DFT results

According to r2SCAN meta-GGA, Ge3 Hf1 Ru3 Sc2 (space group Amm2, no. 38) has a quadrupole coupling size (Hf) of 539 MHz and a highest NQR line (Hf) of 114 MHz.
According to r2SCAN+U+rVV10 shifted to the HSE06 gap, H6 N1 O6 P2 V1 (space group Cmc21, no. 36) has a refractive index at long wavelengths of 1.66, an electronic permittivity of 2.76, a refractive index at 589 nm of 1.68, a birefringence at long wavelengths of 0.076, a birefringence at 589 nm of 0.085 and a Abbe number of 43.
At the r2SCAN meta-GGA level, BaMgAuGa2 (space group Imm2) shows a nearest neighbours (Ga–Ga) of 2.69 Å, a nearest neighbours (Au–Ga) of 2.70 Å, a nearest neighbours (Mg–Au) of 2.71 Å and a nearest neighbours (Ba–Ga) of 3.48 Å.
At the r2SCAN meta-GGA level, Al1 Ba1 Ga1 Zn2 (space group I-4m2, no. 119) shows a unscreened plasma energy of free electrons of 5.52 eV, a least unscreened plasma energy over polarisations of 4.35 eV, a lowest plasmon of 11.21 eV, a plasmonic quality −ε1/ε2 at 633 nm of 0.29, a sunlight absorbed by an opaque piece of 38 % and a daylight through a 10 nm film of 25 %.
According to r2SCAN meta-GGA, Ag2 Pt1 Y5 (space group Pbam, no. 55) has an interband ε2 (3 eV) of 8.2 and an interband ε2 (5 eV) of 6.0.
According to r2SCAN meta-GGA, Al1 Ba2 Mg1 (space group Cmcm, no. 63) has a formation energy of -0.17 eV/atom.
At the r2SCAN meta-GGA level, Zr4Fe (space group I4/m) shows a largest spin moment within a sphere of 1.65 μB.
According to r2SCAN meta-GGA, Cm3SbO7 (space group Cmcm) has a mean Bader charge (Cm) of 2.13 e, a mean Bader charge (Sb) of 3.05 e and a mean Bader charge (O) of -1.35 e.
According to r2SCAN+rVV10, Ba1 Cl5 Sm1 (space group C2/c, no. 15) has a formation energy of -2.88 eV/atom.
At the r2SCAN meta-GGA level, YPd4Au3O12 (space group Im-3) shows a mean Bader charge (Y) of 2.31 e, a mean Bader charge (Pd) of 1.30 e, a mean Bader charge (Au) of 1.17 e and a mean Bader charge (O) of -0.92 e.
According to r2SCAN meta-GGA, Ir2 Sb1 Y5 (space group I4/mcm, no. 140) has an electrons per atom (filled shells, Sb 5p) of 3.9 and a band centre from the Fermi level (filled shells, Sb 5p) of -3.08 eV.
At the r2SCAN+rVV10 level, C14H14Cl2N2O4 (space group P-1) shows a distance to the next valence band of 0.15 eV.